HfPt2Se5Te in P3m1, -1.5% biaxial strain in the (0001) plane by MS-B86bl => theoretical VBM–CBM gap 0.0 eV
trigonal GaBP$_{2}$ in P3m1, trigonal, +1.6% biaxial strain in the (11-20) plane by DFT-HSE06 => theoretical VBM–CBM gap 0.9 eV
cubic TaCo$_{2}$Al in Fm-3m, cubic by MVS => theoretical VBM–CBM gap 0.0 eV
KCdFBrCl in Cm by AM05 => theoretical VBM–CBM gap 3.6 eV
Rb3TeO3F3 in R3 by DFT-PBEsol => theoretical VBM–CBM gap 2.6 eV
monoclinic C$_{4}$H$_{9}$As$_{7}$ in P2$_{1}$/m, monoclinic by DFT (LDA) => theoretical VBM–CBM gap 0.0 eV
Al2TaNbO8 in P2 by DFT-r2SCAN => theoretical VBM–CBM gap 3.8 eV
tetragonal RbBe$_{4}$As$_{3}$ in P4/mmm, tetragonal by DFT-HSE06 => theoretical VBM–CBM gap 1.1 eV
rock-salt BaO in Fm-3m by DFT (LDA) => theoretical VBM–CBM gap 1.8 eV [experiment: band gap = 4.2 eV (single crystal)]
AuCN in P6mm by MGGAC => theoretical VBM–CBM gap 1.7 eV
rhombohedral CrNiF$_{6}$ in R-3, rhombohedral, -3% biaxial strain in the (0001) plane, other dimensions held by r²SCAN0 => theoretical VBM–CBM gap 3.7 eV
cubic Laves phase CaPt$_{2}$, on the lattice of CaRh2 by DFT-PBEsol => theoretical VBM–CBM gap 0.0 eV
hexagonal La$_{12}$PdAuIn$_{4}$ in P-62m, hexagonal, -2.25% biaxial strain in the (0001) plane by DFT-HSE06 => theoretical VBM–CBM gap 0.0 eV
tetragonal CoAg$_{2}$Cu in P4/mmm, tetragonal, on the lattice of CoPt2Cu by PBEsol+DMFT => theoretical VBM–CBM gap 0.0 eV
WC-type ruthenium monoboride by AM05 => theoretical VBM–CBM gap 0.0 eV
cubic HfFe$_{4}$Co in F-43m, cubic by DFT (LDA) => theoretical VBM–CBM gap 0.0 eV
Ta6PtAl in Pm-3 by r²SCAN+rVV10 => theoretical VBM–CBM gap 0.0 eV
monoclinic MnFe$_{4}$ in C2/m, monoclinic by DFT-r2SCAN => theoretical VBM–CBM gap 0.0 eV
HfRh5 in Cmmm, -0.5% biaxial strain in the (001) plane by DFT-PBEsol => theoretical VBM–CBM gap 0.0 eV
LuScSb in I4/mmm by LDA (VWN) => theoretical VBM–CBM gap 0.0 eV
Mo2Re2S7Se in P3m1 by rev-vdW-DF2 => theoretical VBM–CBM gap 0.0 eV
orthorhombic InAl$_{3}$PBi$_{3}$ in Pmm2, orthorhombic, on the lattice of InGa3PBi3 by DFT-PBEsol => theoretical VBM–CBM gap 0.0 eV
triclinic C$_{10}$H$_{15}$N$_{3}$O$_{8}$ in P1, triclinic, at 2 GPa by DD-RSH-CAM => theoretical VBM–CBM gap 7.8 eV
monoclinic Sc$_{4}$Mn$_{2}$Fe$_{2}$Si$_{3}$Ge in Pm, monoclinic, +3% biaxial strain in the (010) plane, other dimensions held by HSE12 => theoretical VBM–CBM gap 0.0 eV